Simulation summary

## BaSrGa6AlIn [Imm2]
DFT-r2SCAN results
E_mix (ref. BaSrGa6Al2 and BaSrGa6In2, both P4mm): -0.074 meV atom⁻¹